Simulation summary

monoclinic Li<sub>3</sub>HF<sub>2</sub> in C2/c by DFT (LDA) (remark: doubtful) -> CBM effective mass 1.03 m_e
tetragonal Mg<sub>5</sub>Au in P4/mmm by SCAN -> V/N 21 Å3/atom
AgCo4Sn in F-43m by DFT-r2SCAN (remark: doubtful; without LO-TO splitting) -> highest Γ-point phonon frequency 324 cm-1
trigonal Zr<sub>2</sub>C (dizirconium carbide) in P-3m1 by SevenNet-l3i5 (machine-learned potential) -> lowest Γ-point phonon frequency excluding acoustic modes (imaginary reported as negative) 151.7 cm-1